DFT results

At the HSE06 hybrid DFT level, a (001)-oriented slab of BaMgS2 (thickness: approx. 9 Å, indexing: ordered cell, substitution: Ca for outermost Ba) shows an EA of 2.4 eV. At the r2SCAN meta-GGA level, a (010) slab of AgCsSe4 (#19) (slab thickness = 8.9 Å) (remark: doubtful: the cell's symmetry or starting geometry may have kept it from a lower structure) shows an EA of 3.8 eV. According to DFT (PBEsol), a (001) slab of Na4Se4Sn (#114) (slab thickness = 10.9 Å) has an EA of 4.0 eV. According to WC, a (100) slab of GeS2 (#43) (slab thickness = 6.4 Å) has an EA of 4.0 eV. At the r2SCAN meta-GGA level, a (010) slab of Ca2FP (#59) (slab thickness = 8.5 Å) shows an EA of 1.6 eV. At the HSEsol level, the (010) surface of CaPb4S5 (Immm) (8.8 Å film) shows an EA of 3.1 eV. According to HSE06 hybrid DFT, the (10-10) surface of MgZn5Se4Te2 (P31m) (18.5 Å film) has an EA of 3.5 eV. According to DFT (PBEsol), a (001) slab of BeBr3Tl (#12) (slab thickness = 21.7 Å) has an EA of 3.1 eV.